First-principles data

Nb₄N₅(100) on SrZnO₂(101) was studied in r2SCAN+rVV10 (remark: this method failed a lab check: work of separation), where its work per unit area to separate the interface into two free surfaces equals 1.46 J/m2.

Within r2SCAN+rVV10, ZnSe₂(100) on tetragonal GeO₂(100) is found to have a work per unit area to separate the interface into two free surfaces of 0.48 J/m2, a smallest cross-interface atomic separation of 2.11 Å and an interface dipole (ID) of -1.10 eV.

MoSi₂(101) on LaSeF(10-10) was studied in r2SCAN+rVV10 (remark: this method failed a lab check: work of separation), where its work per unit area to separate the interface into two free surfaces equals 0.44 J/m2.

Experiment gives Cu on Al2O3 a work of adhesion of 0.49 J/m² (liquid metal, sessile drop). a film of Cu(111) on β-gallia-structured Al₂O₃(100) was studied in r2SCAN+rVV10 (remark: this method failed a lab check: a work of adhesion's change between two substrates), where its reversible work per unit area to separate the interface into two free surfaces equals 0.55 J/m2, its work of adhesion (limited to the metal's work of cohesion) equals 0.55 J/m2 and its contact angle (CA) equals 135 degrees.

Within r2SCAN+rVV10, ScS(100) on Cr₂AlC(0001) is found to have a work per unit area to separate the interface into two free surfaces of 2.59 J/m2, a smallest cross-interface atomic separation of 2.31 Å and a ΔΦ (film relative to the substrate) of -1.91 eV.

a film of La(111) on Ti₂N(101) was studied in r2SCAN+rVV10, where its reversible work per unit area to separate the interface into two free surfaces equals 2.49 J/m2, its work of adhesion (limited to the metal's work of cohesion) equals 1.70 J/m2, its contact angle (CA) equals 0 degrees and its vertical distance across the interface equals 2.10 Å.

Within r2SCAN+rVV10, In₂S₃(001) on Cu₂ZnGeS₄(001) is found to have a work per unit area to separate the interface into two free surfaces of 0.68 J/m2, a smallest cross-interface atomic separation of 2.33 Å and an interface dipole (ID) of 0.09 eV.

a film of Y(0001) on C-ended Ti₃AlC(001) was studied in r2SCAN+rVV10, where its reversible work per unit area to separate the interface into two free surfaces equals 2.72 J/m2, its work of adhesion (limited to the metal's work of cohesion) equals 2.42 J/m2, its contact angle (CA) equals 0 degrees and its vertical distance across the interface equals 2.23 Å.

Within r2SCAN+rVV10, a film of CuAu(101) on TaN-ended tungsten carbide-structured TaN(10−11) is found to have a reversible work per unit area to separate the interface into two free surfaces of 2.45 J/m2, a work of adhesion (limited to the metal's work of cohesion) of 2.45 J/m2, a contact angle (CA) of 42 degrees and a vertical distance across the interface of 2.22 Å.

Within r2SCAN+rVV10, MgAg(110) on AgCoO₂(10-14) (remark: this method failed a lab check: work of separation) is found to have a work per unit area to separate the interface into two free surfaces of 2.77 J/m2.

a film of Cd(0001) on Mo-ended MoC(0001) was studied in r2SCAN+rVV10, where its reversible work per unit area to separate the interface into two free surfaces equals 2.63 J/m2, its work of adhesion (limited to the metal's work of cohesion) equals 0.92 J/m2, its contact angle (CA) equals 0 degrees and its vertical distance across the interface equals 2.46 Å.

Within r2SCAN+rVV10, Pnma Ca2Sn(001) on I41/amd TiO2(101) is found to have a work per unit area to separate the interface into two free surfaces of 1.43 J/m2, a smallest cross-interface atomic separation of 2.18 Å and an interface dipole (ID) of -2.37 eV.

Al(100) on CoCr₂O₄(110) was studied in r2SCAN+rVV10 (remark: this method failed a lab check: work of separation), where its work per unit area to separate the interface into two free surfaces equals 2.22 J/m2.

Within r2SCAN+rVV10, P42/mnm GeO2(101) on P21/c La2Si2O7(001) is found to have a work per unit area to separate the interface into two free surfaces of 1.74 J/m2, a smallest cross-interface atomic separation of 1.83 Å and an interface dipole (ID) of 0.76 eV.

GdAlO₃(100) on CsF(110) was studied in r2SCAN+rVV10, where its work per unit area to separate the interface into two free surfaces equals 0.94 J/m2, its smallest cross-interface atomic separation equals 2.16 Å and its interface dipole (ID) equals 2.52 eV.

P63/mmc NbSe2(0001) on Fm-3m NbN(100) was studied in r2SCAN+rVV10, where its work per unit area to separate the interface into two free surfaces equals 1.72 J/m2, its smallest cross-interface atomic separation equals 2.71 Å and its ΔΦ (film relative to the substrate) equals 2.80 eV.

Zr(0001) on Li₃NbO₄(110) was studied in r2SCAN+rVV10 (remark: this method failed a lab check: work of separation), where its work per unit area to separate the interface into two free surfaces equals 1.70 J/m2.

Within r2SCAN+rVV10, a film of Zn(0001) on BP(110) (remark: this method failed its lab check) is found to have a reversible work per unit area to separate the interface into two free surfaces of 0.95 J/m2, a work of adhesion (limited to the metal's work of cohesion) of 0.95 J/m2 and a contact angle (CA) of 50 degrees.

CuBSe₂(103) on RuAs₂(001) was studied in r2SCAN+rVV10, where its work per unit area to separate the interface into two free surfaces equals 1.21 J/m2, its smallest cross-interface atomic separation equals 2.29 Å and its interface dipole (ID) equals 0.11 eV.

Within r2SCAN+rVV10, a film of Ca(111) on quartz-structured SiO₂(0001) (remark: this method failed its lab check) is found to have a reversible work per unit area to separate the interface into two free surfaces of 0.15 J/m2, a work of adhesion (limited to the metal's work of cohesion) of 0.15 J/m2 and a contact angle (CA) of 137 degrees.

F-43m VFeSb(110) on F-43m InP(110) was studied in r2SCAN+rVV10, where its work per unit area to separate the interface into two free surfaces equals 2.39 J/m2, its smallest cross-interface atomic separation equals 2.19 Å and its interface dipole (ID) equals -0.08 eV.

Nb₅B₆(010) on Ni₂B(101) was studied in r2SCAN+rVV10, where its work per unit area to separate the interface into two free surfaces equals 5.30 J/m2, its smallest cross-interface atomic separation equals 2.26 Å and its ΔΦ (film relative to the substrate) equals -1.00 eV.

Within r2SCAN+rVV10, HoTe(100) on InP(110) (remark: this method failed a lab check: work of separation) is found to have a work per unit area to separate the interface into two free surfaces of 1.09 J/m2.

MgAg(111) on hexagonal YSi₂(11-20) was studied in r2SCAN+rVV10, where its work per unit area to separate the interface into two free surfaces equals 1.56 J/m2, its smallest cross-interface atomic separation equals 2.48 Å and its ΔΦ (film relative to the substrate) equals 0.11 eV.

TaNi₂(110) on hexagonal Si₃N₄(0001) was studied in r2SCAN+rVV10 (remark: this method failed a lab check: work of separation), where its work per unit area to separate the interface into two free surfaces equals 4.13 J/m2.

Within r2SCAN+rVV10, a film of Re(0001) on B-ended TiB₂(0001) is found to have a reversible work per unit area to separate the interface into two free surfaces of 5.34 J/m2, a work of adhesion (limited to the metal's work of cohesion) of 5.34 J/m2, a contact angle (CA) of 48 degrees and a vertical distance across the interface of 1.92 Å.

Cs₂ZrCl₆(110) on ZnTe(110) was studied in r2SCAN+rVV10, where its work per unit area to separate the interface into two free surfaces equals 0.11 J/m2, its smallest cross-interface atomic separation equals 3.58 Å and its interface dipole (ID) equals -0.02 eV.

a film of Pb(001) on ZrO2-ended BaZrO₃(001) was studied in r2SCAN+rVV10 (remark: this method failed a lab check: a work of adhesion's change between two substrates), where its reversible work per unit area to separate the interface into two free surfaces equals 0.49 J/m2, its work of adhesion (limited to the metal's work of cohesion) equals 0.49 J/m2 and its contact angle (CA) equals 87 degrees.

a film of Rh(111) on ZrN(110) was studied in r2SCAN+rVV10, where its reversible work per unit area to separate the interface into two free surfaces equals 3.82 J/m2, its work of adhesion (limited to the metal's work of cohesion) equals 3.82 J/m2, its contact angle (CA) equals 64 degrees and its vertical distance across the interface equals 2.14 Å.

a film of Cu(111) on Mg-ended MgB₂(0001) was studied in r2SCAN+rVV10, where its reversible work per unit area to separate the interface into two free surfaces equals 2.88 J/m2, its work of adhesion (limited to the metal's work of cohesion) equals 2.88 J/m2, its contact angle (CA) equals 56 degrees and its vertical distance across the interface equals 2.30 Å.

Within r2SCAN+rVV10, HfSiS(001) on ZnAl₂S₄(100) (remark: this method failed a lab check: work of separation) is found to have a work per unit area to separate the interface into two free surfaces of 0.36 J/m2.

NbAu₂(11-20) on Se(10-10) was studied in r2SCAN+rVV10 (remark: this method failed a lab check: work of separation), where its work per unit area to separate the interface into two free surfaces equals 2.14 J/m2.